formula; space group; system; method; remark; result
amorphous SiO2 with 4.1 OH/nm²; -; "reaction MoF6 → MoF5* + F* at a full inhibitor layer of acetic acid (bound by AcOH + OH* → C2H3O2* + H2O; 3.4 per nm²), less one molecule per cell,, 1.45 nm² supercell, gas pressure 10 Pa"; transition-state theory on HSE06-D3(BJ)//r2SCAN+rVV10; "not checked against measurements; an unconfirmed saddle; one patch of a glass that a learned potential made; the product can fall back, so it assumes a further step that takes 1 s; the slab has a lower form; with estimated vibrations"; "log10 of the net rate per site in s⁻¹, ignoring competing reactions (250 °C) -12.6; log10 of the net rate per site in s⁻¹, ignoring competing reactions (400 °C) -12.7; log10 of the net rate per site in s⁻¹, ignoring competing reactions (550 °C) -12.8"
O adatom on a bare Cu(100) slab; -; coverage of 0.99 nm⁻²; r2SCAN+rVV10; -; "net Bader charge on the adsorbate -1.08 e; work function change on adsorption 0.08 eV; magnitude of the adsorbate's Hirshfeld spin moment 0.00 μB"
H/Si(100) at a coverage of 10.2 nm⁻² (substrate initially bare with p(2×2) buckled dimers); -; recoil ejection of SiH2 from the surface, T = 0 K, supercell area 1.18 nm², one trajectory following a 6.548 eV outward normal recoil of the whole SiH2 species, with its Si atom 1.27 Å deeper than the topmost atom and 2 Si–Si bonds to the surface; r2SCAN molecular dynamics; -; largest displacement in the slab (as the SiH2 comes clear) 0.75 Å
clean TiN(100) surface; -; "MoO2Cl2 adsorbed on a full inhibitor layer of pivalic acid (bound by tBuCOOH → C5H9O2* + ½ H2; 3.9 per nm²), less one molecule per cell,, 1.78 nm² supercell, gas pressure 10 Pa"; transition-state theory on optB88-vdW//r2SCAN+rVV10; "not checked against measurements; it binds more strongly between the inhibitors; the adsorbed precursor is ionized, so this holds only at about one per cell; with estimated vibrations"; log10 of the equilibrium fractional coverage by the intact molecule, ignoring reactions (400 °C) -7.4
the gas-phase dissociative electron attachment e⁻ + MoO2S → MoO2⁻ + S; -; -; B2GP-PLYP-D3(BJ)//ωB97X-D3(BJ); not checked against measurements; thermochemical threshold energy at 0 K 2.60 eV
gaseous ZrF2(OH)⁺; -; singlet, cation of: difluoro(hydroxo)zirconium; ωB97X-D3(BJ); -; "Zr-F distance (center to ligand) 1.855 Å; Zr-O distance 1.847 Å; F-Zr-F angle 112 degrees; F-Zr-O angle 112 degrees"
reaction Rh(Me-amd)(CO)* → Rh(CO)* + Me-amd* on Rh(111); -; Me-amd: N,N'-dimethylacetamidinate; harmonic transition-state theory on rev-vdW-DF2; this method missed its lab check on barriers; "log10 of the forward rate constant in s⁻¹ (200 °C) 7.1; log10 of the forward rate constant in s⁻¹ (300 °C) 8.2; log10 of the forward rate constant in s⁻¹ (400 °C) 8.9; log10 of the backward rate constant in s⁻¹ (300 °C, per site at unit coverages) 11.7"
the reaction dmpd* + O* → CH3C(CH2)CC(CH2)CH3* + OH* on Ru(10-11); -; dmpd: 2,4-dimethylpentadienyl; harmonic transition-state theory on RPBE//rev-vdW-DF2; -; "log10 of the forward rate constant in s⁻¹ (200 °C, per site at unit coverages) -0.7; log10 of the forward rate constant in s⁻¹ (300 °C, per site at unit coverages) 1.8; log10 of the forward rate constant in s⁻¹ (400 °C, per site at unit coverages) 3.5; log10 of the backward rate constant in s⁻¹ (300 °C, per site at unit coverages) 2.5"
θ-tantalum nitride; No. 187; fluorine at the nitrogen position (FN); r²SCAN; not checked against measurements; "relaxation volume 3.1 Å³; slope of the formation energy with tensile biaxial strain in the (001) plane -30 meV/%; slope of the formation energy with tensile strain under uniaxial stress along [100] -11 meV/%"
freestanding (100)-oriented brookite (Pbca) TiO2 film 3 cation layers thick; -; 9.2 x 5.4 x 5.1 Å reference cell for hkl, uncovered surfaces; HSE06 on r2SCAN+rVV10 geometries; "not checked against measurements; the k-mesh can miss a band edge"; "electron affinity (from the bulk band edge, face with the higher vacuum level) 5.10 eV; electron affinity (from the bulk band edge, face with the lower vacuum level) 4.92 eV"
underdense amorphous InGaZnO4 of density 5.53 g/cm³; -; "In atom (bonded to 6 O; 2.59 Å from the defect) at an O vacancy (charge +2; the missing O was bonded to 2 In, 1 Ga and 1 Zn; nearest metals Zn at 2.2 Å, In at 2.5 Å, In at 2.6 Å, Ga at 3.0 Å and Ga at 3.3 Å)"; r²SCAN; "such values missed their lab check, which had only other elements; a learned potential made the glass; includes a lasting rearrangement of the glass"; "quadrupole coupling C_Q of ¹¹⁵In -255 MHz; field-gradient asymmetry η 0.79"
amorphous In-Ga-Zn oxide (In:Ga:Zn = 1:3:2); -; "Ga atom (neighbours O at 1.83, 1.83, 1.87 and 1.88 Å; nearest metal Zn at 3.00 Å; 3.16 Å from the defect) at an O vacancy holding two H (charge +1; as two H on metals; the missing O was bonded to 1 In, 1 Ga and 2 Zn; nearest metals Ga at 1.7 Å, Zn at 1.9 Å, Zn at 2.3 Å, In at 2.8 Å and Zn at 3.5 Å)"; HSE06 on r2SCAN geometries; "a learned potential made the glass; this method's Ga and In couplings were 30 to 70% too small in two measured radicals; the isotropic part lacks core polarization; this form is never the stable one in HSE06"; "isotropic ⁶⁹Ga hyperfine coupling -20.9 MHz; principal ⁶⁹Ga hyperfine value (smallest in size) -18.0 MHz; principal ⁶⁹Ga hyperfine value (middle in size) -22.3 MHz; principal ⁶⁹Ga hyperfine value (largest in size) -22.5 MHz"
wurtzite ZnO with Mg on 33.3% of the cation sites; -; (0001) film at -1% biaxial strain, one quasi-random Zn32Mg16O48 cell, uniform polarization reversal through the layered hexagonal structure; DFT-LDA; -; spontaneous polarization (half the charge switched along c) 89.4 μC/cm²
AlN(10-10), with one NH2 on each top Al and one H on each top N, after adsorbing 4.3 HF per nm²; -; periodic surface cell, 0.93 nm² in area; r2SCAN+rVV10; -; shift of the vacuum level from the unmodified surface (against the potential deep in the slab) -0.33 eV
disilicon dinitride oxide (Si2N2O); No. 36; copper at the silicon position (CuSi), most stable geometry for each charge state; r²SCAN; not checked against measurements; "relaxation volume (charge -1, Fermi level at the valence band top) 8.5 Å³; relaxation volume (charge -1, Fermi level at the conduction band bottom) -2.1 Å³"
a rearranged form of bare monoclinic HfO2(001), after adsorbing 5.7 HF per nm²; -; 1.05 nm² cell; r2SCAN+rVV10; a rebuilt layer, which a real surface needn't reach; "mean Bader charge before the modification (surface O bonded to 1 H of the added atoms) -1.27 e; mean Bader charge after the modification (surface O bonded to 1 H of the added atoms) -1.29 e; mean length of the intact back bonds to Hf before the modification (surface O bonded to 1 H of the added atoms) 1.955 Å; mean length of the intact back bonds to Hf after the modification (surface O bonded to 1 H of the added atoms) 2.118 Å"
an isolated pair of neutral K and Lu atoms; -; lowest electronic state found, relative to the separate atoms; scalar-relativistic ωB97M-V; not checked against measurements; "interaction energy (1.3 Å apart) 45.05 eV; interaction energy (1.4 Å apart) 31.89 eV; interaction energy (1.5 Å apart) 22.78 eV; interaction energy (1.6 Å apart) 16.45 eV; interaction energy (1.8 Å apart) 8.730 eV; interaction energy (2 Å apart) 4.733 eV"
(011) twin boundary in MnP-type NiSi with interstitial boron; -; segregant areal density 1.51 nm^-2; r²SCAN; -; "shortest B-Ni distance 1.92 Å; shortest B-Si distance 1.99 Å; Bader charge of the B solute -1.06 e; expansion normal to the boundary, relative to the clean one 0.17 Å"
COH* dissociation into OH* and C* on the Si-terminated NbSi2(10-12) surface; -; -; r2SCAN+rVV10//rev-vdW-DF2; not checked against measurements; reaction energy (each species adsorbed separately) -1.38 eV
AlCl3 on hydroxylated wurtzite ZnO(0001) (5.6 bridging OH/nm²); -; adsorbed without dissociation, 0.92/nm²; RPBE-D3//r2SCAN+rVV10; "not checked against measurements; partly dissociated, with a bond stretched by over 18%; the slab has an unscreened polarization field; at best metastable, as a reacted form is lower in r2SCAN+rVV10; a bond of the surface opens"; adsorption energy (against half a free Al2Cl6 molecule) -2.93 eV
gaseous W(NtBu)(NMe2); -; name: (tert-butylimido)(dimethylamido)tungsten; ωB97X-D3(BJ); a ground state's spin is unsure; zero-point energy 5.679 eV
bare Au(111); -; ordered monolayer of the thiol C2H6S (R-SH → RS* + ½ H2, R = ethyl), 4.58 molecules per nm², 1 per cell; BEEF-vdW on rev-vdW-DF2 geometries; "not checked against measurements; without the herringbone reconstruction"; work function of the uncoated surface 5.34 eV
amorphous Al2O3 with 7.2 OH/nm²; -; "reaction Mo(CO)6 → Mo(CO)5* + CO at a full inhibitor layer of methanesulfonic acid (bound by MeSO3H + OH* → CH3SO3* + H2O; 3.6 per nm²), 1.11 nm² of surface per supercell"; ωB97M-V//r2SCAN+rVV10; "not checked against measurements; an unconfirmed saddle; one patch of a glass that a learned potential made; the slab has a lower form"; "transition-state energy (relative to the separated reactants) 2.24 eV; activation barrier (from the adsorbed state) 2.85 eV"
4H-SiC; P63mc; Cr migration by the interstitial mechanism, path: the lowest for long-range travel within one plane, charge 0; r²SCAN; "a change of spin could lower the barrier; a rival form or path lies close; the supercell may bias an open shell's anisotropy; a doubtful electronic state; it may have changed its form; not checked against measurements"; "migration barrier at -2% biaxial strain in the (001) plane 2.854 eV; migration barrier at +2% biaxial strain in the (001) plane 2.718 eV"
reaction SiI* + H* → HI* + Si* on Ru/Si-terminated CsCl-type RuSi(110); -; -; r2SCAN+rVV10//rev-vdW-DF2; not checked against measurements; reaction energy (each species adsorbed separately) 1.33 eV
Al6Re; No. 63; random substitution of aluminum by rhenium, 6.1 defects per 100 lattice sites, i.e. 7% of the Al sublattice; r2SCAN on PBEsol geometries; "the perfect host distorts too; many defects may have changed form on relaxing"; density of states at the Fermi level 0.29 states/(eV atom)
CpIr(COD)/NH3/H2 thermal ALD process for Ir on Ir(111); -; doses: 10 Pa for 2 s then 100 Pa for 10 s then 100 Pa for 10 s, with 5 s purges, cod: 1,5-cyclooctadiene; a mean-field microkinetic model on optB88-vdW//rev-vdW-DF2 (worse than guessing on published processes); "this model missed its lab check; the model has no sink for the precursor's carbon, so any that stays limits growth; no growth of Ir, with solid C favoured; that may be false, as this functional puts deposition too far uphill; not yet steady"; net Ir growth per cycle (200 °C) 0.00 atoms/nm²
EtI adsorbed on Si0.5Ge0.5(100)-(2×1), with one H on each dimer atom; -; adsorbed without dissociation, 0.82/nm²; r2SCAN+rVV10; "not checked against measurements; one random arrangement of the alloy"; adsorption energy (negative if bound) -0.33 eV
β-Si3N4(0001) surface with 6.0 NH2/nm² and 6.0 NH/nm²; -; reaction N-H* + Zr(NMe2)4 → N-Zr(NMe2)3* + HNMe2 (first ligand exchange), slab model with a 1.50 nm² lateral cell; transition-state theory on HSE06-D3(BJ)//r2SCAN+rVV10; r2SCAN+rVV10 missed its lab check on barriers; "log10 of the rate constant of crossing the barrier in s⁻¹ (from the adsorbed state, 100 °C) 4.6; log10 of the rate constant of crossing the barrier in s⁻¹ (from the adsorbed state, 200 °C) 6.3; log10 of the rate constant of crossing the barrier in s⁻¹ (from the adsorbed state, 300 °C) 7.4; log10 of the rate constant of crossing the barrier in s⁻¹ (from the adsorbed state, 400 °C) 8.2"
gas-phase dissociative electron attachment e⁻ + GeMe(OMe)3 → Ge(OMe)3⁻ + CH3; -; -; PBE0-D3(BJ)//ωB97X-D3(BJ); not checked against measurements; thermochemical threshold energy at 0 K 0.89 eV
an In vacancy with added H near the interface of amorphous HfO2 on amorphous In3GaZn2O8; -; 3.2 Å into the amorphous In3GaZn2O8 from interface 1; HSE; "one site in one model; a metastable level; the glass itself may hold the carrier; this method missed its lab check"; transition level above valence band of amorphous In3GaZn2O8 (0/-1) 1.78 eV
the aqueous cleavage of the Si-Si bond of SiH(OH)2-SiH3 (a cluster model of silicon) by F⁻; -; 3 further explicit waters, etchant at 1 mol/L, an alternative to the lowest path found, associative path; r2SCAN-D4/SMD//B3LYP-D4; this method missed its lab check; Gibbs energy barrier at 25 °C (largest rise from the reactants or any minimum reached first) 41.3 kJ/mol